Simulation summary

Crystal  Space group  Case  Method  Remark  Result
7-cation-layer free-standing (0001) slab of hexagonal wurtzite GaN (P63mc)  -  2×2 cell, adsorbates: OH⁻ (positive face) and H⁺ (negative face), coverage 3 per 35 Å² on each face  r2SCAN on r2SCAN+rVV10 geometries  not checked against measurements  surface energy (mean of both faces, relative to the crystal and free H2O at 0 K) 0.19 J m⁻²; E_rel (refs. bulk P63mc WZ and free H2O, 0 K) 29.6 meV per cation; E(products) − E(reactants) per pair of charges put on the faces when the bare slab takes up H2O -4.584 eV
amorphous InGaZnO4 with a surface OH density of 6.9 nm⁻²  -  band of the W-O stretch of O bonded to Ga and W (mixed with the Ga-O stretch of O bonded to Ga and W; one mode per cell) at the reacting site before the step O-WF5* + H2O → O-WF4(OH)* + HF (earlier: WF6 binds at O-H and loses F as HF), slab model with a cell area of 1.2 nm²  rev-vdW-DF2  such values missed their lab check in r2SCAN+rVV10; one small patch, and a learned potential made the glass  band position (harmonic approximation) 839 cm-1
sapphire (aluminum(III) oxide)  -  N-Cu pair (N_O–Cu_i), charge 0, atom: Al with 5 O at 1.83 to 2.17 Å and 1 N at 1.85 Å, 1.9 Å from the defect  PBEsol ΔSCF on r2SCAN geometries  such values missed their lab check, which had only other elements  Al 2p XPS chemical shift relative to the defect-free host -0.50 eV
a-SiO2 (4.1 OH/nm²)  -  reaction O-H* + O-Mg(OH)* → (O)2Mg* + H2O (condensation; following O-H* + MgCp2 → O-Mg(C5H5)* + CpH and then O-Mg(C5H5)* + H2O → O-Mg(OH)* + CpH; the grafted Mg is bonded to one O and two OH of the surface), computational cell spanning 1.45 nm^2  r2SCAN+rVV10  one patch of a glass that a learned potential made; the starting surface has a lower form  ΔZPE of the activation barrier -0.08 eV; zero-point correction to the reaction energy to the separated products -0.07 eV
cubic diamond (carbon)  -  Be on a lattice site (BeC), defect charge +1, spin moment 3 μB, concentration 1·10²⁰ cm⁻³, RTA solution at T = 300 K, neglecting scattering by free electrons and holes  HSE06 (partly with r2SCAN force constants) + T-matrix and Boltzmann transport  the same calculation in r2SCAN missed its lab check on dopants that give free carriers; leaves out scattering by the defect's spin or reorientation; from a small supercell, whose images affect the defect strongly  phonon frequency at 50% thermal conductivity accumulation 6.7 THz; MFP at the 50% point of the phonon thermal conductivity accumulation function 1300 nm
amorphous GaZnO_x (Ga/Zn = 1/1)  -  Zn atom (bonded to 4 O; 3.23 Å from the defect) at an O vacancy (charge +2; the missing O was bonded to 2 Ga and 1 Zn; nearest metals Ga at 2.0 Å, Ga at 2.1 Å, Zn at 2.1 Å, Ga at 2.2 Å and Ga at 3.2 Å)  r2SCAN  such values missed their lab check; a learned potential made the glass; includes a lasting rearrangement of the glass  ⁶⁷Zn quadrupole coupling C_Q (eQV_zz/h) -22.4 MHz; electric field gradient asymmetry parameter 0.37
amorphous InGaO_x (In/Ga = 1/2)  -  O atom (bonded to 1 In and 2 Ga; 3.25 Å from the defect) at interstitial H (charge -1; as a hydroxyl; nearest metals Ga at 2.5 Å, In at 2.6 Å, Ga at 2.8 Å, In at 2.9 Å and Ga at 2.9 Å)  HSE06 on r2SCAN geometries  such values missed their lab check; a learned potential made the glass; metals trap two of the electrons, and in HSE06 such forms are almost never as stable as charge +1; includes a lasting rearrangement of the glass  C_Q(¹⁷O) 3.36 MHz
AlN(10-10) with one OH adsorbed at each top-layer Al site and one H at each top-layer N site  -  N atom (in C8H25HfN4; bonded to 2 C and Hf; one of 3 alike) of reacted Hf(NMe2)4 (split into C6H18HfN3 (on O) and C2H7N (with H from the slab, with no bond to the surface)), θ = 1.08 nm⁻²  r2SCAN on r2SCAN+rVV10 geometries  the surface is metastable, as it has a lower form; other products may be lower  net Bader charge of the nitrogen atom in the ground state -1.30 e; Bader charge on N in the core-hole state, including the charge of the hole -1.21 e; extra electrons in the adsorbate's Bader volumes with the core hole relative to the ground state (overestimate of charge transfer) 0.13; range of initial-state N 1s core-level shifts among like atoms (max − min) 0.19 eV
a Ga dangling bond (backed by three N) with added Br near the interface of SiO2 on the polar faces of GaN  -  0.7 Å into the GaN from interface 1, the Ga face, (0001), of GaN against SiO2  HSE06  one site in one model; one charge is only metastable; a lower structure may be missing; the passivant doesn't stay bonded at the defect; the defect moves or rebonds away from this site; its depth differs with its charge; this method missed its lab check  Fermi level position above the GaN VBM where the stable charge state changes between -1 and -2 4.28 eV
restructured, hydroxylated tetragonal-phase SrTiO3(001) slab, SrO-terminated, with OH bridging pairs of Sr and lattice OH, 1.7 OH per square nanometre swapped for F  -  in-plane supercell area: 1.21 nm2  r2SCAN+rVV10  from a provisional projection  F-Sr ICOHP (avg.), added F attached to 2 Sr -0.95 eV; ⟨ICOBI⟩(F–Sr), added F, CN_Sr = 2 0.11
HfN  Fm-3m  interstitial I, most stable site, I takes a site of N and pushes that atom out, I next to 6 Hf and 12 N, host N displaced off the lattice sites  r2SCAN  -  ħω_min of the three I normal modes (frozen host) 28 meV; intermediate ħω of the three localized I modes in a rigid host lattice 29 meV; highest I vibrational frequency ħω in the rigid-lattice approximation 30 meV
diamond-cubic Ge  Fd-3m  Bi on Ge's site next to C on Ge's site, at the measured lattice, charge -1, C3v symmetry, atom: the defect's C, with 3 Ge and 1 Bi as neighbours  r2SCAN  the structure may be metastable in r2SCAN; may depend on the cell's size and k-points  on-site IFC along the stiffest principal axis (rest of the lattice fixed) 14.2 eV/Å²; on-site IFC (intermediate axis, other atoms fixed) 14.1 eV/Å²; smallest eigenvalue of the on-site force-constant matrix with all other atoms held fixed 2.60 eV/Å²
cyclo[C(CH2CH3)CH(O)CHCHCH]* → cyclo[C(CHCH3)CH(O)CHCHCH]* + H* on Rh(100)  -  -  harmonic transition-state theory on r2SCAN+rVV10//rev-vdW-DF2  the same calculation in rev-vdW-DF2 missed its lab check on barriers  log10 kf(200 °C) in s⁻¹ 9.2; log10 kf(300 °C) in s⁻¹ 9.9; log10 kf(400 °C) in s⁻¹ 10.3; lg(k_rev/s⁻¹) at 300 °C, site-normalised, unit coverages 6.8
amorphous Al2SiO5  -  reaction Al-O + HBr → Al-Br + H-O of one molecule with one Al-O bond, at one 1.81 Å bond picked as typical, with the attacked Al bonded to 4 O, and the leaving O to 3 Al at angles of 110° and 115° to the bond, at the transition state  r2SCAN+rVV10  a learned potential made the glass; other bonds change too; the attacked bond doesn't fully break  imaginary frequency ν‡ with the rest of the glass network frozen 579 cm-1; separation between the Al under attack and the departing O 1.87 angstrom; Al(attacked)–Br(molecule) distance 3.23 angstrom; distance between the attacking molecule's bromine and the transferring hydrogen 1.65 angstrom; distance of the transferred hydrogen atom from the leaving oxygen atom 1.37 angstrom
clean (001) facet of m-WO3  -  etch step *W + *OH + HBr(g) → *W-Br + H2O(g) (HBr turning OH into H2O; once the site has reacted with 1 HBr), in-plane supercell area: 1.08 nm2  r2SCAN+rVV10  -  d_W-Br (new bond, product) 2.58 angstrom
a rearranged form of bare β-Si3N4(0001), after replacing 2.7 N per nm² by 3 Br each  -  1.50 nm² cell  HSE06//r2SCAN+rVV10  a rebuilt layer, which a real surface needn't reach  ΔV_vac relative to the unmodified surface, referenced to the bulk-like potential in the slab interior 0.04 eV
GaN (space group P63mc) with 1.39% B occupancy of the Ga sites (6.1×10²⁰ B atoms per cm³)  -  neutral dopants arranged periodically, fixed undoped r2SCAN cell, without spin-orbit interaction  LAK on r2SCAN geometries  not checked against measurements  Ω_cell × rms electron–dopant matrix element Mkk′ for k and k′ 0.40 Å⁻¹ apart at 0.65 eV from the band edge 36 eV Å³
amorphous InZnO_x (In/Zn = 2/1)  -  O atom (bonded to 2 In and 2 Zn; 3.31 Å from the defect) at an O vacancy (charge +2; the missing O was bonded to 2 In and 1 Zn; nearest metals In at 2.4 Å, Zn at 2.6 Å, In at 2.8 Å, In at 3.0 Å and In at 3.1 Å)  r2SCAN  not checked against measurements; a learned potential made the glass; without the cell's charged background, about 0.2 eV higher per unit of positive charge; with the core hole its sign may differ  initial-state contribution to the O 1s binding energy shift from the average over O atoms in the defect-free film 0.14 eV; initial-state O 1s core-level binding energy shift relative to the same atom in the defect-free structure -0.18 eV
a free-standing (001) film of 6 cation layers cut from tetragonal (P42/nmc) ZrO2  -  indexed on a 3.6 × 3.6 × 5.2 Å cell, with 1 HCl taken up on each face per 26 Å² cell  LDA on r2SCAN+rVV10 geometries  not checked against measurements; the film left that phase as it relaxed, and what it became depends on the search; the bare film is only metastable  E_ads per HCl on the clean slab (negative if exothermic) -2.300 eV
Si(100)-(2×1) with H-saturated dimers (1 H on each dimer Si)  -  one impact of a neutral 25 eV H atom, normal incidence, impact parameter 1.92 Å to Si (1.2 Å below the top) and 0.14 Å to another Si (2.5 Å below the top), slab at 0 K, at the instant of peak force on the projectile  r2SCAN  not checked against measurements; the pseudopotentials make the closest collision's repulsion too low; one trajectory, not a mean  potential energy with respect to the substrate at rest and the projectile at infinite separation 22.72 eV
bare NiSi(010), in the setting Pnma, whose b is the shortest axis  -  surface Ni atom (bonded to 5 Si, and to Mg of the adsorbate; 0.1 Å below the adsorbate-free surface's top heavy atom) beside adsorbed MgCp2 (with a ligand detached from its metal), coverage 0.89 per nm²  RPBE ΔSCF on r2SCAN+rVV10 geometries  its lab check passed, but had no case like this; the thin slab distorts; the surface is metastable, as it has a lower form; partly dissociated, with a bond stretched by over 18%; at best metastable, as a reacted form is lower  Ni 2p3/2 chemical shift referenced to the substrate's own Ni 2p3/2 line -0.55 eV
bare TiN(100)  -  C atom (in C4H12NSi; bonded to 3 H and C; one of 3 alike) of the adsorbed product of the step SiH2(NHtBu)2 → SiH2(NHtBu)* + NHtBu*, coverage 0.86 per nm²  PBEsol ΔSCF on r2SCAN+rVV10 geometries  its lab check passed, but had no case like this; the program warned about the relaxation's electronic state; the product may have lower forms; the hole is probably overscreened in this small cell  BE(C 1s) relative to the Fermi edge with single-line experimental calibration 286.14 eV
rutile SnO2  P42/mnm  F on O's site next to Zn on Sn's site, charge 0, spin 1/2, about Cs symmetry, nucleus: O with 2 Sn at 2.14 to 2.16 Å and 1 Zn at 2.30 Å, with the most spin  r2SCAN on HSE06 geometries  in a test radical the isotropic part was over 25% off the all-electron value  ¹⁷O hyperfine coupling (Axx + Ayy + Azz)/3 -95.5 MHz; A_dip(¹⁷O) (A∥ = A_iso + 2A_dip) -118 MHz
O-vacancy defect near the HfO2(100) (orthorhombic)/SiO2 (amorphous) interface  -  2-coordinated site (all Si) in amorphous SiO2, 3.3 Å away from interface 2  TASK  one site in one model; a metastable level in HSE06; the same calculation in HSE06 missed its lab check  defect charge transition energy (+2/+1) above the valence band edge of orthorhombic HfO2 1.44 eV; defect charge transition energy (+1/0) above the valence band edge of orthorhombic HfO2 0.36 eV
amorphous HfO2 with a surface OH density of 6.7 nm⁻²  -  band of the antisymmetric C-H stretch of CH3 bonded to Si (6 modes per cell) at the reacting site after the step O-H* + SiMe3(NMe2) → O-SiMe3* + HNMe2, slab model with a cell area of 1.2 nm²  PBEsol  not checked against measurements; one small patch, and a learned potential made the glass; the product may have lower forms; rough, from few k-points  integrated IR absorption intensity per cell, summed over both in-plane polarisations 30 km/mol
Zn-Si co-doped wurtzite AlN with 16.7% Zn and 16.7% Si on the cation sites  -  (0001) thin film, 0% epitaxial strain, one Al32Zn8Si8N48 SQS supercell, lowest unconstrained path found for ferroelectric switching of 48 f.u.  PBEsol  not checked against measurements  polarization reversal barrier 90.6 meV per formula unit
amorphous In-Ga-Zn oxide (In:Ga:Zn = 4:2:3)  -  O atom (bonded to 1 Ga and 2 Zn; 2.89 Å from the defect) at an O vacancy (charge 0; the missing O was bonded to 2 In and 1 Zn; nearest metals In at 1.8 Å, Zn at 2.0 Å, In at 2.1 Å, In at 3.5 Å and Ga at 3.5 Å)  HSE06 on r2SCAN geometries  such values missed their lab check; a learned potential made the glass; the sign means little, as η is near 1  C_Q(¹⁷O) 4.12 MHz
Fe adatom on Cu(100)  -  unreacted with the surface  RPBE  the same calculation in r2SCAN+rVV10 missed its lab check  adatom binding energy Eb, free-atom reference (positive = bound) 2.49 eV
interstitially incorporated C close to where the Al2O3 film meets the 4H-SiC(0001) substrate  -  4.0 Å into the amorphous Al2O3 from interface 2, the C face, (000-1), of 4H-SiC against Al2O3, bonded to 1 Al + 2 O at charge +2, bonded to 5 Al at charge -4, Fermi level at the VBM of 4H-SiC, against graphite  HSE06  one site in one model; includes a wider rearrangement of the stack; not checked against measurements  E_form(q = 0) 3.09 eV
Y at the hcp Ru Σ7 (21-30)[0001] symmetric tilt GB  -  solute on the most highly compressed Ru site, 0.61 nm² of boundary per solute atom  r2SCAN  this method missed its lab check  E_seg relative to a substitutional site in bulk Ru (negative if bound) -0.55 eV
CH3CH(CH2)CH3 adsorbed on Al-terminated θ-CuAl2(001) precovered with 2.7 (Cp) per nm²  -  periodic surface cell of 1.83 square nanometres  optB88-vdW//rev-vdW-DF2  the same calculation in rev-vdW-DF2 missed its lab check on clean surfaces; the layer rearranges into a higher form than its reference, and a lower one may exist; the clean surface's cell may differ in width  shift in adsorption energy vs. the clean surface (positive if weaker) 0.78 eV
m-HfO2 (001) slab in vacuum (P21/c, 6 cation layers)  -  (2×1) slab cell, clean, 1 Al-for-Hf and 1 F-for-O substitutions per 53 Å² surface unit cell, dopants at the slab centre  r2SCAN on r2SCAN+rVV10 geometries  not checked against measurements  ΔE_sol per Al dopant, α-Al2O3 + HF → m-HfO2 + H2O 0.173 eV per Al; vacuum-level step change abs(ΔE_vac(doped) − ΔE_vac(undoped)) 0.01 eV